Simulation summary

Task: estimate the MACE-MPA-0 (machine-learned potential) result for ScCoC2 (Amm2).
Answer: mean atomic volume 10.5 Å³ per atom

Q: What does MACE-MPA-0 (machine-learned potential) give for Zn₂Cd₂SeTe₃ (No. 160) (4/4 SL)?
A: The mean atomic volume is 31.6 Å³ per atom.

Q: What does PET-MAD-S 1.6 (machine-learned potential) give for IrAl₅ (No. 123)?
A: The mean atomic volume is 15.4 Å³ per atom.

Task: estimate the HSE06 hybrid DFT result for K₂AlRhSeS₃ (No. 8) (2/2 SL).
Answer: mean atomic volume 21.0 Å³ per atom

Task: estimate the PET-OMat-S (machine-learned potential) result for IrSnS (No. 14).
Answer: mean atomic volume 19.2 Å³ per atom

Task: estimate the r2SCAN meta-GGA result for Ti₂Ta₂C₃ (No. 12).
Answer: mean atomic volume 12.0 Å³ per atom

Q: What does r²SCAN+rVV10 give for HfTaTeSSe2 (Pm) (1 + 1 superlattice)?
A: The mean atomic volume is 24.0 Å³ per atom.

Q: What does PET-OMAD-S (machine-learned potential) give for Y₃PSbAs (No. 59) (2/2 SL)?
A: The mean atomic volume is 24.7 Å³ per atom.

Task: estimate the MACE-MPA-0 (machine-learned potential) result for TaFe2Ni2Zn (Imm2) (1 + 1 superlattice).
Answer: mean atomic volume 12.7 Å³ per atom

Task: estimate the HSE06 hybrid DFT result for AgAu (No. 51) (1/1 SL).
Answer: mean atomic volume 17.6 Å³ per atom

Task: estimate the DFT (PBEsol) result for Sr₂CuBi (No. 225).
Answer: mean atomic volume 30.0 Å³ per atom

Q: What does r2SCAN meta-GGA give for CsAgCdSe2 (I-4m2)?
A: The mean atomic volume is 29.3 Å³ per atom.